{"compound": "trigonal ZnCd2SeTe2", "space_group": "P3m1, trigonal", "method": "DFT-PBEsol", "remark": "without LO-TO splitting", "highest zone-center phonon frequency [cm-1]": 185}
{"compound": "tetragonal Zr2RhAu", "space_group": "P4/mmm, tetragonal", "method": "PET-MAD-S 1.6 (machine-learned potential)", "remark": "doubtful: it relaxed to a cell whose proportions differ from the given one's by over 8%; without LO-TO splitting", "highest zone-center phonon frequency [cm-1]": 203}
{"compound": "tetragonal RbMgAgTe2", "space_group": "I-4m2, tetragonal", "system": "+1% uniaxial strain along [001]", "method": "DFT (r2SCAN)", "remark": "without LO-TO splitting", "highest zone-center phonon frequency [cm-1]": 250}
{"compound": "tetragonal CeSnO4", "space_group": "P4/mmm, tetragonal", "system": "-4.5% biaxial strain in the (001) plane, other dimensions held", "method": "HISS", "remark": "without LO-TO splitting", "highest zone-center phonon frequency [cm-1]": 733}